First-principles data

SiH₃ adsorbed on Si-terminated MnP-type RhSi(011) (axes b < a < c) precovered with 10.1 F per nm², 1.58 nm² cell / rev-vdW-DF2 (remark: the surface itself rearranges; the layer rearranges into a lower form than its reference; the layer has a lower arrangement that the search missed; may include a further rebuilding of the surface) / nearest surface Rh distance from adsorbate Si: 2.35 Å / nearest surface Rh distance from adsorbate H: 1.74 Å / longest silicon-hydrogen bond length in the adsorbate: 1.67 Å